DFT results

## chalcostibite CuS2Sb, (100) surface, 9.0 Å thick film
GGA-PBEsol results
ionization energy: 5.1 eV
measured: CuS2Sb (Pnma): ionisation energy = 4.98 eV (surface cleaned in vacuo, no thermal treatment, Sb- and S-rich surface, XPS)

## F3LiNa2 in P-3m1, (10-10) surface, 5.5 Å thick film
WC results
surface formation energy: 0.7 J/m²

## As4CaMgZn4 in P-1, neutral Cu in an interstitial position (Cu_{i}), vs. pure elements, 30 atoms/cell
GGA-PBEsol results
formation energy: 1.4 eV

## NaSrIn3P4 in P-43m, Pb substituting for Na, 1 in 4
RPBE results
computed width of the largest electronic gap close to E_F: 0.471 eV
computed HOMO-LUMO gap: 0.000 eV